Calculated properties

With transition-state theory on rev-vdW-DF2//r2SCAN+rVV10, we obtain for the reaction MoCl5 → MoCl4* + Cl* (opening one of the surface's Si-O bonds) on dried a-SiO₂ with strained, exposed Si sites and 1.4 free OH/nm² (1.45 nm² cell, gas at 10 Pa) (remark: this method missed its lab check on sticking probabilities; an upper limit; no saddle was found; one patch of a glass that a learned potential made; the slab has a lower form) a log10 of the net rate per site in s⁻¹, ignoring competing reactions (150 °C) of 4.2, a log10 of the net rate per site in s⁻¹, ignoring competing reactions (250 °C) of 4.1, a log10 of the net rate per site in s⁻¹, ignoring competing reactions (350 °C) of 4.1 and a log10 of the net rate per site in s⁻¹, ignoring competing reactions (450 °C) of 4.0. Calculations on the reaction [C2H3O2]* + HfCpCl3 → Cl* + [C2H3O2]Hf(C5H5)Cl2 (HfCpCl3 = trichloro(cyclopentadienyl)hafnium) at a full inhibitor layer of acetic acid (bound by AcOH + NH2* → C2H3O2* + NH3; 4.3 per nm²) on amorphous Si₃N₄ with surface densities of 4.3 NH₂ and 4.3 NH per nm² (1.16 nm² cell, gas at 10 Pa) with transition-state theory on HSE06-D3(BJ)//r2SCAN+rVV10 (remark: not checked against measurements; from a constrained structure, not a true saddle; its edge-sharing tetrahedra may be unusually reactive; one patch of a glass that a learned potential made; the slab has a lower form; the true top may be higher; with estimated vibrations) yield a log10 of the net rate per site in s⁻¹, ignoring competing reactions (150 °C) of -8.3, a log10 of the net rate per site in s⁻¹, ignoring competing reactions (250 °C) of -7.5 and a log10 of the net rate per site in s⁻¹, ignoring competing reactions (350 °C) of -6.9.